First-principles data

Calculations on the gas-phase dissociative ionization e⁻ + La(OMe)3 → La(OMe)2⁺ + OCH3 + 2 e⁻ with PBE0-D3(BJ)//ωB97X-D3(BJ) (remark: not checked against measurements) yield a thermochemical threshold at 0 K of 9.21 eV. With PBE0-D3(BJ)//ωB97X-D3(BJ), we obtain for the gas-phase dissociative electron attachment e⁻ + Ta(CF3)Cl4 → TaCl4 + CF3⁻ (remark: not checked against measurements) a thermochemical threshold at 0 K of 0.51 eV. Calculations on the gas-phase ion-pair formation e⁻ + MoO(NH2) → Mo(NH2)⁺ + O⁻ + e⁻ with ωB97M-V//ωB97X-D3(BJ) (remark: not checked against measurements) yield a thermochemical threshold at 0 K of 11.70 eV. Calculations on the gas-phase dissociative electron attachment e⁻ + SiHClBr2 → SiClBr2⁻ + H with r2SCAN-D4//ωB97X-D3(BJ) (remark: not checked against measurements) yield a thermochemical threshold at 0 K of 0.73 eV. With r2SCAN-D4//ωB97X-D3(BJ), we obtain for the gas-phase dissociative electron attachment e⁻ + GaMe(OSiMe3) → Ga(OSiMe3) + CH3⁻ (remark: not checked against measurements) a thermochemical threshold at 0 K of 0.93 eV. With PBE0-D3(BJ)//ωB97X-D3(BJ), we obtain for e + SnH2F → H + SnHF+ + 2e (dissociative ionization, gas phase) (remark: not checked against measurements) a thermochemical threshold at 0 K of 10.81 eV. With PBE0-D3(BJ)//ωB97X-D3(BJ), we obtain for the gas-phase ion-pair formation e⁻ + Ru(CO)3(NCMe) → Ru(CO)2(NCMe)⁻ + CO⁺ + e⁻ (NCMe: acetonitrile) (remark: not checked against measurements) a thermochemical threshold at 0 K of 14.81 eV. With CCSD(T)//ωB97X-D3(BJ), we obtain for the gas-phase dissociative electron attachment e⁻ + SbO2 → SbO + O⁻ (remark: not checked against measurements) a thermochemical threshold at 0 K of 1.59 eV. Calculations on the AsBr2⁻ + O dissociation channel of electron attachment to an isolated AsOBr2 molecule with r2SCAN-D4//ωB97X-D3(BJ) (remark: not checked against measurements; a ground state's spin is unsure) yield a thermochemical threshold at 0 K of 1.83 eV. With CCSD(T)//ωB97X-D3(BJ), we obtain for the gas-phase dissociative electron attachment e⁻ + AlH3(py) → AlH2(py)⁻ + H (py: pyridine) (remark: not checked against measurements; a ground state's spin is unsure) a thermochemical threshold at 0 K of 2.79 eV. Calculations on the dipolar dissociation (DD) channel e⁻ + SnH(NH2) → [NH2]⁻ + [SnH]⁺ + e⁻ (gas phase) with ωB97M-V//ωB97X-D3(BJ) (remark: not checked against measurements) yield a thermochemical threshold at 0 K of 9.77 eV. Calculations on the gas-phase ion-pair formation e⁻ + Zr(CH2SiMe3)Cl3 → ZrCl3⁻ + CH2SiMe3⁺ (rearranged) + e⁻ with PBE0-D3(BJ)//ωB97X-D3(BJ) (remark: not checked against measurements; a ground state's spin is unsure) yield a thermochemical threshold at 0 K of 8.23 eV. With B2GP-PLYP-D3(BJ)//ωB97X-D3(BJ), we obtain for the gas-phase ion-pair formation e⁻ + IrH(PF3)3 → IrH(PF3)2⁺ + PF3⁻ + e⁻ (remark: not checked against measurements) a thermochemical threshold at 0 K of 10.80 eV. With PBE0-D3(BJ)//ωB97X-D3(BJ), we obtain for the SnCl⁻ + H dissociation channel of electron attachment to an isolated SnHCl molecule (remark: not checked against measurements) a thermochemical threshold at 0 K of 1.04 eV. With PBE0-D3(BJ)//ωB97X-D3(BJ), we obtain for the gas-phase dissociative electron attachment e⁻ + SH(NEtMe) → SH + NEtMe⁻ (remark: not checked against measurements) a thermochemical threshold at 0 K of 1.92 eV. With B2GP-PLYP-D3(BJ)//ωB97X-D3(BJ), we obtain for the gas-phase dissociative electron attachment e⁻ + SnMe2Br2 → SnMeBr2 + CH3⁻ (remark: not checked against measurements) a thermochemical threshold at 0 K of 2.84 eV. Calculations on the gas-phase dipolar dissociation e⁻ + AlBr3(C2H4) → AlBr3⁻ + C2H4⁺ + e⁻ with PBE0-D3(BJ)//ωB97X-D3(BJ) (remark: not checked against measurements) yield a thermochemical threshold at 0 K of 9.16 eV. Calculations on the gas-phase dissociative electron attachment e⁻ + AsHMe → AsH + CH3⁻ with ωB97M-V//ωB97X-D3(BJ) (remark: not checked against measurements) yield a thermochemical threshold at 0 K of 2.46 eV. With ωB97M-V//ωB97X-D3(BJ), we obtain for the gas-phase dissociative ionization e⁻ + OSiMe3 → Si(O)Me2⁺ + CH3 + 2 e⁻ (parent molecule: trimethylsiloxyl radical) (remark: not checked against measurements) a thermochemical threshold at 0 K of 10.49 eV. Calculations on the reaction POI(g) + e⁻ → PO(g) + I⁻(g) with CCSD(T)//ωB97X-D3(BJ) (remark: not checked against measurements) yield a thermochemical threshold at 0 K of -0.69 eV. Calculations on the gas-phase electron-impact dissociative ionization e + PH2(NH2) → PH2⁺ + NH2 + 2e with B2GP-PLYP-D3(BJ)//ωB97X-D3(BJ) (remark: not checked against measurements) yield a thermochemical threshold at 0 K of 12.93 eV. With ωB97M-V//ωB97X-D3(BJ), we obtain for electron-induced dipolar dissociation (DD) of an isolated IrI molecule into Ir⁺ and I⁻ (remark: not checked against measurements; a ground state's spin is unsure) a thermochemical threshold at 0 K of 8.51 eV. Calculations on the gas-phase ion-pair formation e⁻ + Si(O)H → SiH⁺ + O⁻ + e⁻ with CCSD(T)//ωB97X-D3(BJ) (remark: not checked against measurements) yield a thermochemical threshold at 0 K of 12.49 eV. With B2GP-PLYP-D3(BJ)//ωB97X-D3(BJ), we obtain for gas-phase dissociative electron capture by [GaCl3(py)] producing Cl⁻ and neutral [GaCl2(py)] (py: pyridine) (remark: not checked against measurements) a thermochemical threshold at 0 K of 1.00 eV. Calculations on the gas-phase dissociative ionization e⁻ + nBuNH2 → CH3CH2CH2CH2NH⁺ (rearranged) + H + 2 e⁻ (parent molecule: butylamine) with B2GP-PLYP-D3(BJ)//ωB97X-D3(BJ) (remark: this method's mean absolute error is over its lab check's limit) yield a thermochemical threshold at 0 K of 9.26 eV. With ωB97M-V//ωB97X-D3(BJ), we obtain for dissociative electron attachment to gas-phase ZrO yielding O⁻ and Zr (remark: not checked against measurements; a ground state's spin is unsure; spin-contaminated; an atom's spin-orbit lowering may be too small) a thermochemical threshold at 0 K of 6.13 eV. Calculations on the gas-phase dissociative electron attachment e⁻ + SnMe3(O2CH) → SnMe2(O2CH)⁻ + CH3 with r2SCAN-D4//ωB97X-D3(BJ) (remark: not checked against measurements) yield a thermochemical threshold at 0 K of 0.46 eV. Calculations on the gas-phase dissociative electron attachment e⁻ + SiMe3(NEt2) → SiMe3 + NEt2⁻ with CCSD(T)//ωB97X-D3(BJ) (remark: not checked against measurements) yield a thermochemical threshold at 0 K of 3.37 eV. With PBE0-D3(BJ)//ωB97X-D3(BJ), we obtain for the gas-phase dissociative electron attachment e⁻ + AlH(iPr) → AlH + iPr⁻ (remark: not checked against measurements) a thermochemical threshold at 0 K of 1.99 eV. Calculations on the gas-phase dissociative electron attachment e⁻ + Ru(dmbd)(CO)2 → Ru(dmbd)(CO)⁻ + CO (dmbd: 2,3-dimethylbutadiene) with r2SCAN-D4//ωB97X-D3(BJ) (remark: not checked against measurements) yield a thermochemical threshold at 0 K of 1.32 eV. With PBE0-D3(BJ)//ωB97X-D3(BJ), we obtain for e + GeH(OH)3 → H + Ge(OH)3+ + 2e (dissociative ionization, gas phase) (remark: not checked against measurements) a thermochemical threshold at 0 K of 11.07 eV. With PBE0-D3(BJ)//ωB97X-D3(BJ), we obtain for e + ZrCl3(NCO) → Cl + ZrCl2(NCO)+ + 2e (dissociative ionization, gas phase) (remark: not checked against measurements) a thermochemical threshold at 0 K of 12.50 eV.